DFT results

c-[CCH(O)CHCHCHCH]* + O* → c-[CCCH(O)CHCHCH]* + OH* on Ru(10-11) / optB88-vdW//rev-vdW-DF2 (remark: the same calculation in rev-vdW-DF2 missed its lab check) / E_act vs. separately adsorbed reactants 1.59 eV
reaction of surface-bound C6H6 with one oxygen adatom to yield an adsorbed CCHCHCHCHCH ring and adsorbed OH on the (111) face of molybdenum / RPBE//rev-vdW-DF2 / E_act vs. separately adsorbed reactants 1.18 eV
the reaction RhCp(CO)2* + O* → Rh(cyclo[CCHCHCHCH])(CO)2* + OH* on Rh(111) precovered with 10.2 O per nm², 1.57 nm² cell / RPBE//rev-vdW-DF2 / E_act vs. separately adsorbed reactants 2.18 eV